Crystal  Symmetry  System  Theory  Remark  Surface energy per unit area [J m-2]  experiment
HfWO4  Cmmm, no. 65  (010) slab, 13.9 Å thick film  WC  doubtful: it includes the strain energy of another functional's geometry  1.0  -
ordered Mg0.5Zn0.5  C2/m, no. 12  (001) slab, 9.2 Å thick film  PET-MAD-S 1.6 (machine-learned potential)  -  0.9  -
zinc-blende aluminium arsenide  -  (110) slab, 6.0 Å thick film  PBE+D3  doubtful: it includes the strain energy of another functional's geometry  0.9  -
Cu4TiS4  I-42m  (001) surface, 10.7 Å film  DFT-PBE  -  0.3  -
Ni2AuInBi  P3m1, no. 156  (11-20) slab, 6.5 Å thick film  DFT (LDA)  doubtful: it includes the strain energy of another functional's geometry  1.3  -
indium(II) selenide  Pnnm, no. 58  (001) slab, 10.3 Å thick film  DFT-PBEsol  -  0.5  -
ZrTiO4  P21  (001) surface, 10.3 Å film  DFT-PBEsol  doubtful: it includes the strain energy of another functional's geometry  2.3  -
AgRu  P-6m2, no. 187  (11-20) slab, 4.0 Å thick film  PET-OMat-S (machine-learned potential)  -  1.5  -
PbSn3O8  Cmmm, no. 65  (010) slab, 10.4 Å thick film  PET-MAD-S 1.6 (machine-learned potential)  -  1.1  -
face-centered cubic palladium  -  (110) slab, 12.3 Å thick film  DFT-PBE  doubtful: it includes the strain energy of another functional's geometry  1.6  Pd (fcc, Fm-3m): mean surface energy = 2.1 J/m²
L10 FeNi  P4/mmm  (110) surface, 7.0 Å film  DFT-r2SCAN  doubtful: it includes the strain energy of another functional's geometry  2.6  -
Pb2STe  P3m1  (11-20) surface, 4.3 Å film  DFT-PBEsol  -  0.2  -
orthorhombic iron ditelluride  -  (001) slab, 5.8 Å thick film  DFT-r2SCAN  doubtful: it includes the strain energy of another functional's geometry  1.2  -
ordered Mg0.5Zn0.5O  P3m1, no. 156  (11-20) slab, 6.5 Å thick film  DFT-PBEsol  -  1.2  -
ordered W0.5Mo0.5Si2  C2/m, no. 12  (100) slab, 7.9 Å thick film  SevenNet-0 (machine-learned potential)  -  1.2  -
rutile-type tungsten(IV) oxide  -  (100) slab, 7.5 Å thick film  DFT-PBE  -  1.5  -
α-moly disilicide  -  (110) slab, 13.5 Å thick film  DFT-PBE  doubtful: it includes the strain energy of another functional's geometry  2.2  -
Pt2CuAl6  I4/mmm, no. 139  (100) slab, 6.2 Å thick film  SevenNet-0 (machine-learned potential)  -  1.1  -
AlB2P3  P3m1  (11-20) surface, 3.4 Å film  PET-OMat-S (machine-learned potential)  -  0.7  -
ordered Hf0.5Ti0.5O2  I41/amd, no. 141  (110) slab, 4.8 Å thick film  DFT (LDA)  doubtful: it includes the strain energy of another functional's geometry  1.3  -
alpha-elemental iron  -  (001) slab, 7.0 Å thick film  DFT-PBEsol  -  3.0  Fe (Im-3m): mean surface energy = 1.95 J/m² (in ultra high vacuum or helium)
InGa2N3  Cm, no. 8  (010) slab, 10.0 Å thick film  DFT-PBE  -  1.4  -
Al2GeSiO7  Cm, no. 8  (010) slab, 7.8 Å thick film  DFT-PBEsol  -  1.7  -
WCrSi4  C2/m  (100) surface, 11.5 Å film  MACE-MPA-0 (machine-learned potential)  -  1.7  -
CuPt-ordered In0.5Ga0.5As  R3m, no. 160  (11-20) slab, 4.2 Å thick film  DFT-r2SCAN  doubtful: it includes the strain energy of another functional's geometry  0.5  -
HfZr2N3  I4/mmm  (110) surface, 4.6 Å film  PET-OMAD-S (machine-learned potential)  -  1.5  -
fluorite-type strontium dichloride  Fm-3m, no. 225  (110) slab, 12.2 Å thick film  DFT-r2SCAN  -  0.3  -
Pb3S2Se  C2/m, no. 12  (100) slab, 12.9 Å thick film  PET-MAD-S 1.6 (machine-learned potential)  -  0.3  -
ZrNb3  Cmmm, no. 65  (010) slab, 9.6 Å thick film  ADP (force field)  -  1.3  -
L10 NiCu  P4/mmm  (110) surface, 7.0 Å film  EAM (force field)  -  2.7  -
Rh  Fm-3m  (110) surface, 6.7 Å film  SevenNet-0 (machine-learned potential)  -  2.0  -
rock-salt yttrium monobismuthide  Fm-3m, no. 225  (001) slab, 15.6 Å thick film  PET-OMat-S (machine-learned potential)  -  0.5  -